| formula | system | functional | remark | result |
|---|---|---|---|---|
| vertical stack of monolayer WS2 (top) and polar monolayer CuGaP2Se6 (bottom) | 2×2-on-1×1 heterostructure, misfit strain in the polar layer, its Cu side in contact, its dipole directed toward WS2 | HSE06 on r²SCAN+rVV10 geometries | not checked against measurements | conduction band offset (WS2's edge minus the polar layer's) 0.363 eV; conduction band edge of WS2 relative to the vacuum below the polar layer -4.128 eV |
| a stack of pseudomorphic Al0.5Ga0.5N on GaN(0001) | interface 1, the Ga face, (0001), of GaN against Al0.5Ga0.5N | HSE06 hybrid DFT | the alloy is an ordered stand-in; not checked against measurements | conduction band offset (CBM of Al0.5Ga0.5N less that of GaN) 0.58 eV |
| monolayer GaSe-type AlS on a polar monolayer of CuInP2S6 | √3×√3 on 1×1 cells, rotated by 30°, the polar layer strained to fit, the polar layer's dipole towards GaSe-type AlS, which lies on its side with the Cu | optB86b-vdW | not checked against measurements | conduction band offset (GaSe-type AlS's edge minus the polar layer's) 0.095 eV; conduction band edge of GaSe-type AlS relative to the vacuum below the polar layer -4.761 eV |